First-principles data

[DFT (PBEsol)] BeCd3S4 in P-43m: bulk modulus B_0 = 69 GPa